First-principles data

At the r2SCAN meta-GGA level, a (101)-oriented ZrCoCu surface (Imma, orthorhombic) shows a surface energy of 2.03 J/m2.
According to HSE06 hybrid DFT, CuInSiS4 (I-4, tetragonal) has a magnetization M of 0.00 μB/atom.